First-principles data

crystal	space group	case	functional	remark	result
ZrO2:Ca,Mo (6.25 and 6.25 cat%, respectively) in the monoclinic P21/c phase	-	stress-free, Zr28Ca2Mo2O64 SQS supercell, one configuration	r²SCAN+rVV10	-	beta angle of the monoclinic unit cell 99.0 °; volume/cation 35.01 Å3
rhombohedral LaAlO3	R-3c	Si on Al's site next to a vacancy of La, charge -2, C1 symmetry, atom: the defect's Si, with 6 O as neighbours	DFT-r2SCAN	-	on-site IFC along the stiffest principal axis (rest of the lattice fixed) 26.0 eV/Å²; second-largest eigenvalue of the single-atom Hessian (all other atoms frozen) 24.0 eV/Å²; self-force constant along the softest principal axis with the rest of the lattice frozen 21.0 eV/Å²
an intermediate of the gas-phase ligand exchange CuI + BCl3 → CuCl + BCl2I	-	singlet, with both the old and the new bonds	PBE0-D3(BJ)//ωB97X-D3(BJ)	not checked against measurements	H − H(separated reactants) at 298 K -32.8 kJ/mol
corundum (Al2O3)	-	Ru interstitial, charge -1, spin 1/2, about C1 symmetry, nucleus: O with 3 Al at 1.86 to 2.01 Å and 1 Ru at 2.01 Å, 2.01 Å from the atom with the most spin	PBEsol on HSE06 geometries	this charge is never the stable one; the sign means little, as η is near 1	oxygen-17 quadrupole coupling constant (QCC) -3.79 MHz
quartz-type GeO2	-	Co substitutional on Ge	DFT-HSE06	less sure for a partly filled d or f shell; the host's gap may be too narrow; this method missed its lab check	charge-state transition level (-1/0) referenced to the VBM 2.76 eV; charge-state transition level (-1/0) under the CBM 2.82 eV; charge-state transition level (-2/-1) referenced to the VBM 5.13 eV; charge-state transition level (-2/-1) under the CBM 0.46 eV
short-circuited W(110)/ZrO2(001)/W(110) capacitor with a polar Pca2_1 film	-	8 cation planes thick, bcc W strained to fit the film, abrupt single-domain model, polarization counted from cubic fluorite, with 1/2 O added and 1/2 H added for each outermost cation at its top interface, polarized away from the top interface	LDA on r²SCAN+rVV10 geometries	the same calculation in HSE06 missed its lab check	n-type Schottky barrier with polarisation pointing away from the interface 1.13 eV; n-type Schottky barrier with polarisation pointing towards the interface 1.56 eV; Φp (P pointing away from the interface) 2.66 eV; p-type SBH (polarization into the interface) 2.24 eV
gas-phase dissociative electron attachment e⁻ + ScCl2(NMe2) → ScCl2 + NMe2⁻	-	-	PBE0-D3(BJ)//ωB97X-D3(BJ)	not checked against measurements	Eth (thermochemical, 0 K) 3.48 eV
isolated slab of 4 cation layers cleaved from bulk rutile SnO2 (P42/mnm) along the (110) plane	-	2×1 surface cell of 43 Å², each face with 1 units of 3 O exchanged for 2 N	one-shot HSE06 on r²SCAN+rVV10 orbitals and geometries	not checked against measurements; the k-mesh can miss a band edge	average ionization potential of the two surfaces 7.28 eV; Eea averaged over the two sides 5.79 eV; computed band gap (counting any surface states) 1.48 eV
β-Si3N4(0001) with 6.0 NH2 and 6.0 NH per nm²	-	band of the N-H stretch of weakly hydrogen-bonded NH bonded to two Si (2 modes per cell) at the reacting site before the step Ru(chd)(CO)3 → Ru(chd)(CO)2* + CO (chd = 1,3-cyclohexadiene), 1.5 nm² cell	r²SCAN+rVV10	such values missed their lab check in r2SCAN+rVV10; rough for a hydrogen-bonded group	anharmonic frequency (Morse estimate) 3222 1/cm
interstitial O atom in the vicinity of the a-HfO2/a-InGaZnO4 interface	-	amorphous InGaZnO4 layer, 4.5 Å away from interface 2, bonded to 2 oxygen when the charge is +2, and to 1 indium and 2 zinc when it is -2	DFT-HSE06	one site in one model; the glass itself may hold the carrier; not converged with the cell's size; this method missed its lab check; includes rebonding	mass-weighted distortion ΔQ (+2/+1) 10.3 amu^½ Å
reactant complex of the gas-phase abstraction Hf(N(CH3)2)3Cp + H → Hf(CH3NCH2)(N(CH3)2)2Cp + H2	-	spin multiplicity 2	PW6B95-D3(BJ)//ωB97X-D3(BJ)	not checked against measurements	H − H(separated reactants) at 298 K -42.6 kJ/mol
elementary step Ni(PF3)2* + * → Ni(PF3)* + PF3* on Al-terminated Ni2Al3(10-11)	-	-	harmonic transition-state theory on RPBE//rev-vdW-DF2	an adsorbate has partly split	log10(k_rev/s⁻¹) at 300 °C, per site at unit coverages -0.5
Al(CH3)2Cl(ads) → Al(CH3)2(ads) + Cl(ads) over Cp-precovered (3.0 per nm²) Al/Sc-terminated Al3Sc(111)	-	surface cell area 2.03 nm²	RPBE//rev-vdW-DF2	the saddle has no imaginary mode on a rigid slab; the surface itself rearranges; may include a further rebuilding of the surface	energy of the activated complex relative to the reactant in the gas phase 0.81 eV
AlN(10-10), with one NH2 on each top Al and one H on each top N	-	band of the N-H stretch of hydrogen-bonded NH bonded to three Al (one mode per cell) at the reacting site before the step N-H* + N-Hf(NH2)3* → (N)2Hf(NH2)2* + NH3 (earlier: HfCl4 binds at N-H and loses Cl as HCl, then NH3 replaces the grafted group's Cl with NH2, releasing HCl (three times)), 0.9 nm² cell	rev-vdW-DF2	-	average bond length for the stretching mode 1.047 Å
Ru	P63/mmc	Ta-N pair (Ta on Ru's site and interstitial N), 96-site supercell, 4.29 Å apart, sharing 1 host neighbour, N beside 6 Ru	RPBE on rescaled r²SCAN geometries	not checked against measurements; may not be converged with the k-mesh	binding energy (positive for attraction) -0.019 eV
α-cristobalite SiO2(101) with 4.9 single silanols per nm²	-	etch step (*O)2(*S)SiF + H(g) → (*O)2SiHF + *S• (H• breaking the Si-S back bond, from the Si side; S in place of one of the site's O neighbours), 1.63 nm² cell	r²SCAN+rVV10	-	Si-H distance at the transition state (a bond that the reaction forms) 1.54 Å; silicon–sulfur separation in the transition state for the bond that breaks 2.58 Å
cubic SrTiO3	Pm-3m	Mn substitutional on Ti	DD-RSH-CAM	this charge state isn't settled	shortest Mn–O separation, defect charge +3 1.80 Å; displacement of Mn from the lattice site in charge state +3 0.06 Å; shortest Mn–O separation, defect charge 0 1.91 Å; displacement of Mn from the lattice site in charge state 0 0.00 Å; shortest Mn–O separation, defect charge -1 1.93 Å; displacement of Mn from the lattice site in charge state -1 0.00 Å
tungsten silicide WSi2	I4/mmm	P_i diffusion, migration through the Si site with P kicking out its occupant, in the [001] direction of maximum diffusivity, PH3/H2 atmosphere at 1 bar per gas, extrapolated from infinite dilution without compound formation	r²SCAN + harmonic transition-state theory	not checked against measurements; reaching this path from the most stable site may cost more	base-10 logarithm of the permeability in atoms per meter per second at 100 °C -81.3; base-10 logarithm of the permeability in atoms per meter per second at 400 °C -34.5; base-10 logarithm of the permeability in atoms per meter per second at 800 °C -12.6
ruthenium silicide RuSi	Pm-3m	Br_i diffusion, via a kick-out step in which Br replaces a lattice Si atom	RPBE + harmonic transition-state theory on rescaled r²SCAN geometries and vibrations	not checked against measurements; the small cell strains the interstitial, raising its energy; the small cell strains the saddle, raising its energy; one saddle of the network is mostly a move of host atoms, with an assumed prefactor; the barrier differs much at the rougher settings that chose the path; most of the impurity would be trapped at vacancies, so a measured diffusivity would be lower	log₁₀ D (D in m²/s) at 100 °C -20.9; log₁₀ D (D in m²/s) at 400 °C -15.0; log₁₀ D (D in m²/s) at 800 °C -12.3; activation energy for diffusion from the Arrhenius slope at 400 °C 0.97 eV; log10 of the diffusion pre-exponential factor D0 (m²/s) at 400 °C -7.7
cubic diamond (C)	-	Li interstitial, charge state q = 0, spin S = 1/2, defect density 1×10²⁰ cm⁻³	r²SCAN + T-matrix and Boltzmann transport	this method missed its lab check; leaves out scattering by the defect's spin or reorientation	mean inverse phonon lifetime at 4 THz from defect-induced force-constant changes alone 0.12 ns⁻¹; mean inverse phonon lifetime at 6 THz from defect-induced force-constant changes alone 0.66 ns⁻¹; mean inverse phonon lifetime at 8 THz from defect-induced force-constant changes alone 2.3 ns⁻¹; mean inverse phonon lifetime at 12 THz from defect-induced force-constant changes alone 16 ns⁻¹; mean inverse phonon lifetime at 16 THz from defect-induced force-constant changes alone 66 ns⁻¹; mean inverse phonon lifetime at 24 THz from defect-induced force-constant changes alone 89 ns⁻¹
c-BN	-	Be–H defect pair (Be_B–H_i), net charge 0 e	DFT-r2SCAN	-	Bader charge on a single N atom at 1.5 Å from the defect centre, the lower of 2 distinct values there -2.22 e; N QTAIM charge (single atom, 1.5 Å from the defect centre, higher-valued of 2 site types there) -1.90 e; q_Bader(N) averaged over 2 atoms 1.9 Å from the defect center -2.26 e; q_Bader(B) averaged over 4 atoms 2.4 Å from the defect center 2.20 e; atoms-in-molecules (AIM) charge of one boron atom 2.5 Å from the defect's center 2.21 e; atoms-in-molecules (AIM) charge of one boron atom 2.7 Å from the defect's center 2.19 e
adsorbate-free cubic-phase TaN(100) with structural distortion	-	Cl atom (bonded to Si, and to Ta of the surface; Cl-Si 2.28 Å, Cl-surface Ta 2.62 Å; one of 2 alike) of intact adsorbed Si2Cl6, areal coverage of 0.65 per square nanometer	PBEsol ΔSCF on r²SCAN+rVV10 geometries	not checked against measurements; the thin slab distorts; the surface is metastable, as it has a lower form; partly dissociated, with a bond stretched by over 18%; the slab is probably too thin, so it may be 0.4 eV off	BE(Cl 2p3/2) + Φ(adsorbate-free surface) − BE(Cl 2p3/2, Cl bonded to Si in Si2Cl6 gas) -3.08 eV
amorphous oxide with a metal composition of In:Ga:Zn = 5:1:6	-	metal with a share of the trapped electrons at an O vacancy holding one H (charge -1; with two electrons trapped on metals)	HSE06 on r²SCAN geometries	such values missed their lab check; a learned potential made the glass; most sites may ionize in a larger cell; most sites are probably less stable than at charge +1	zinc-67 quadrupolar coupling magnitude C_Q averaged across 11 sites where the atom is zinc 18.7 MHz; min abs(C_Q) of ⁶⁷Zn over 11 sites where the atom is Zn 7.8 MHz; maximum magnitude of the ⁶⁷Zn quadrupolar coupling constant C_Q over 11 sites where that atom is Zn 34.6 MHz; ⁶⁷Zn NQCC (C_Q) magnitude scatter (1σ, N = 11 Zn sites) 9.1 MHz; magnitude of the ⁷¹Ga quadrupole coupling constant C_Q, averaged over 5 sites where the metal is Ga 28.0 MHz; min abs(C_Q) of ⁷¹Ga for 5 sites with Ga as that atom 11.7 MHz
otherwise H-covered Si(001)-2×1	-	band of the Ge-H stretch of GeH bonded to three Si (one mode per cell) at the reacting site after the step H2O(g) → OH* + H* (at the two atoms of one dimer (bare Si and bare Ge)), 2.4 nm² cell	DFT-PBEsol	not checked against measurements; the product may have lower forms	per-cell infrared absorption intensity for light polarized normal to the surface 19 km/mol